Computed values

NaCl-type InTe, uniaxial strain ∥ [111]: +2.4%; r2SCAN-L; DOS near E_F (about ±0.2 eV): 0.528 states/eV per atom; average band velocity magnitude at E_F: 8.494 10⁵ m/s; E(ε) − E(0): 1.761 meV atom⁻¹; uniaxial stress σ (positive in tension): 1.040 GPa
Zn2SrSb2 (P-3m1), uniaxial strain ∥ [1-100]: +1.2%; PBEsol; DOS near E_F (about ±0.2 eV): 0.049 states/eV per atom; E(ε) − E(0): 0.813 meV atom⁻¹; uniaxial stress σ (positive in tension): 0.897 GPa
FeMnGe (Pmmn); LDA (VWN); DOS near E_F (about ±0.2 eV): 0.660 states/eV per atom; degree of spin polarisation around E_F: -39.86 %; maximum spin magnetic moment on a single atom: 2.566 Bohr magnetons
TiSTe (P3m1); r2SCAN+D3(BJ); DOS near E_F (about ±0.2 eV): 0.377 states/eV per atom
PtNi5Fe4 (Amm2); HSE06; DOS near E_F (about ±0.2 eV): 0.261 states/eV per atom; degree of spin polarisation around E_F: -13.99 %; maximum spin magnetic moment on a single atom: 3.357 Bohr magnetons
Ni5Nb (F-43m), at a pressure of 1.5 GPa; r²SCAN; DOS near E_F (about ±0.2 eV): 0.710 states/eV per atom
Nb2Ta2Ti2C3 (C2/m); LAK; DOS near E_F (about ±0.2 eV): 0.405 states/eV per atom
NbTaCN (R-3m), +3.6% [0001] uniaxial strain, lateral dimensions fixed; TPSS; DOS near E_F (about ±0.2 eV): 0.286 states/eV per atom